crystal & symmetry & system & functional & result \\
\hline
rhombohedral Pb5Se4Te & R-3m & -2% isotropic strain within the (0001) plane & hybrid DFT (HSE06) & minimum optical phonon frequency ω_min at the Γ point (imaginary modes negative) 16.44 1/cm \\
rhombohedral PbCdSTe & R3m & - & DFT (r2SCAN) & volume 32.8 Å³/atom \\
tetragonal Sc3Ni2Zn & P4/mmm & - & PET-OMat-S (machine-learned potential) & volume 16.8 Å³/atom \\
tetragonal Sc7GaN8 & P4/mmm & lattice fixed to that of Sc7InN8 & hybrid DFT (HSE06) & calculated band-gap energy 1.08 eV \\